Crystal & System & Method & Remark & Result \\
\hline
amorphous InGaZnO4 of low density (4.75 g/cm³) & O atom (bonded to 1 In, 1 Ga and 1 Zn at 1.81 to 2.05 Å), defect-free, quenched sample 1 & HSE06 on r²SCAN geometries & such values missed their lab check; a learned potential made the glass; the sign means little, as η is near 1 & C_Q(¹⁷O) -5.20 MHz \\
amorphous indium gallium zinc oxide with an atomic ratio of In:Ga:Zn = 1:1:2 & O atom (bonded to 1 In, 2 Ga and 1 Zn; to 1 In and 2 Ga without the defect; 3.02 Å from the defect) at interstitial H (charge -1; as H on metal; nearest metals Zn at 1.7 Å, In at 1.9 Å, Ga at 2.9 Å, Zn at 3.4 Å and Zn at 3.5 Å) & r2SCAN & such values missed their lab check; a learned potential made the glass; usually not the lowest form at this charge & C_Q(¹⁷O) 3.31 MHz; quadrupole asymmetry parameter η 0.64 \\
amorphous indium gallium zinc oxide with an atomic ratio of In:Ga:Zn = 1:2:1 & O atom (bonded to 1 In and 2 Ga; 2.81 Å from the defect) at an O vacancy (charge +2; the missing O was bonded to 2 In and 1 Ga; nearest metals In at 2.4 Å, Ga at 2.6 Å, Ga at 2.8 Å, In at 3.0 Å and Ga at 3.2 Å) & r2SCAN & such values missed their lab check; a learned potential made the glass & C_Q(¹⁷O) 4.80 MHz; quadrupole asymmetry parameter η 0.78 \\
amorphous In2O3 & O atom (bonded to 4 In; 3.70 Å from the defect) at an O vacancy (charge 0; the missing O was bonded to 4 In; nearest metals In at 2.0 Å, In at 2.0 Å, In at 2.4 Å, In at 2.7 Å and In at 4.0 Å) & r2SCAN & such values missed their lab check; a learned potential made the glass; it may ionize in a larger cell & C_Q(¹⁷O) -1.85 MHz; quadrupole asymmetry parameter η 0.33 \\
a-Ga-Zn-O (cation ratio Ga:Zn = 1:5) & O atom (bonded to 4 Zn; 3.92 Å from the defect) at interstitial H (charge -1; as a hydroxyl; nearest metals Zn at 2.4 Å, Zn at 2.4 Å, Zn at 2.4 Å, Ga at 2.9 Å and Zn at 2.9 Å) & LAK on r²SCAN geometries & such values missed their lab check; a learned potential made the glass; metals trap two of the electrons, and in HSE06 such forms are almost never as stable as charge +1 & C_Q(¹⁷O) -1.85 MHz \\
amorphous indium gallium zinc oxide with an atomic ratio of In:Ga:Zn = 4:1:1 & O atom (bonded to 3 In and 1 Zn at 2.09 to 2.28 Å), sample 4, generated by quenching, no defect introduced & LAK on r²SCAN geometries & such values missed their lab check; a learned potential made the glass & C_Q(¹⁷O) 1.32 MHz \\
amorphous indium gallium zinc oxide with an atomic ratio of In:Ga:Zn = 3:1:2 & O atom (bonded to 1 In and 3 Zn; to 2 In and 2 Zn without the defect; 3.75 Å from the defect) at interstitial H (charge +1; as a hydroxyl; nearest metals Zn at 2.2 Å, Ga at 2.5 Å, Ga at 2.8 Å, Zn at 2.8 Å and In at 3.0 Å) & r2SCAN & such values missed their lab check; a learned potential made the glass & C_Q(¹⁷O) 1.98 MHz; quadrupole asymmetry parameter η 0.14 \\
amorphous indium gallium zinc oxide with an atomic ratio of In:Ga:Zn = 3:1:1 & O atom (bonded to 2 In and 2 Zn; 2.27 Å from the defect) at interstitial H (charge +1; as a hydroxyl; nearest metals In at 2.4 Å, In at 2.5 Å, In at 2.6 Å, Ga at 3.1 Å and In at 3.1 Å) & r2SCAN & such values missed their lab check; a learned potential made the glass & C_Q(¹⁷O) -3.21 MHz; quadrupole asymmetry parameter η 0.57 \\
amorphous Ga2O3 & O atom (bonded to 3 Ga; 2.59 Å from the defect) at interstitial H (charge -1; as H on metal; nearest metals Ga at 1.6 Å, Ga at 2.5 Å, Ga at 2.6 Å, Ga at 2.8 Å and Ga at 3.7 Å) & LAK on r²SCAN geometries & such values missed their lab check; a learned potential made the glass; usually not the lowest form at this charge; includes a lasting rearrangement of the glass & C_Q(¹⁷O) 4.90 MHz \\
a-In-Zn-O (cation ratio In:Zn = 1:3) & O atom (bonded to 3 In and 1 Zn; 3.77 Å from the defect) at an O vacancy holding one H (charge -1; as H on metal; the missing O was bonded to 3 In and 1 Zn; nearest metals In at 1.7 Å, Zn at 2.0 Å, Zn at 2.2 Å, Zn at 2.7 Å and Zn at 3.0 Å) & LAK on r²SCAN geometries & such values missed their lab check; a learned potential made the glass; it may ionize in a larger cell; metals trap two of the electrons, and in HSE06 such forms are almost never as stable as charge +1; the sign means little, as η is near 1 & C_Q(¹⁷O) -3.68 MHz \\
amorphous indium gallium zinc oxide with an atomic ratio of In:Ga:Zn = 2:2:1 & O atom (bonded to 1 In, 1 Ga and 1 Zn at 1.89 to 2.07 Å), sample 4, generated by quenching, no defect introduced & r²SCAN with semicore states & such values missed their lab check; a learned potential made the glass & C_Q(¹⁷O) 3.34 MHz \\
amorphous In-Ga-Zn oxide (In:Ga:Zn = 5:1:6) & O atom (bonded to 1 In, 1 Ga and 1 Zn; 2.96 Å from the defect) at an O vacancy holding one H (charge +1; as H on metal; the missing O was bonded to 1 In, 1 Ga and 1 Zn; nearest metals Ga at 1.8 Å, In at 2.0 Å, Zn at 2.8 Å, In at 3.4 Å and Zn at 3.7 Å) & LAK on r²SCAN geometries & such values missed their lab check; a learned potential made the glass & C_Q(¹⁷O) 3.64 MHz \\
amorphous indium gallium zinc oxide with an atomic ratio of In:Ga:Zn = 1:1:4 & O atom (bonded to 1 Ga and 2 Zn; 2.03 Å from the defect) at an O vacancy (charge +2; the missing O was bonded to 1 Ga and 3 Zn; nearest metals Zn at 2.2 Å, Zn at 2.4 Å, Ga at 2.4 Å, Zn at 2.6 Å and Ga at 3.1 Å) & r2SCAN & such values missed their lab check; a learned potential made the glass & C_Q(¹⁷O) 4.25 MHz; quadrupole asymmetry parameter η 0.56 \\
amorphous indium gallium zinc oxide with an atomic ratio of In:Ga:Zn = 3:2:1 & O atom (bonded to 2 In, 1 Ga and 1 Zn; 3.49 Å from the defect) at interstitial H (charge -1; as H on metal; nearest metals In at 1.9 Å, In at 2.0 Å, Ga at 2.8 Å, Ga at 3.0 Å and In at 3.5 Å) & HSE06 on r²SCAN geometries & such values missed their lab check; a learned potential made the glass; the structure isn't a minimum in HSE06; usually not the lowest form at this charge & C_Q(¹⁷O) 3.82 MHz \\
a-In-Zn-O (cation ratio In:Zn = 5:1) & O atom (bonded to 4 In at 2.11 to 2.38 Å), sample 1, generated by quenching, no defect introduced & r²SCAN with semicore states & such values missed their lab check; a learned potential made the glass & C_Q(¹⁷O) -2.24 MHz \\
amorphous In-Ga-Zn oxide (In:Ga:Zn = 1:3:6) & O atom (bonded to 2 Ga and 1 Zn; to 2 Ga and 2 Zn without the defect; 3.04 Å from the defect) at an O vacancy (charge +2; the missing O was bonded to 1 In, 2 Ga and 1 Zn; nearest metals Zn at 2.3 Å, In at 2.6 Å, Ga at 2.8 Å, Ga at 2.9 Å and Ga at 3.1 Å) & HSE06 on r²SCAN geometries & such values missed their lab check; a learned potential made the glass; the sign means little, as η is near 1 & C_Q(¹⁷O) 4.58 MHz \\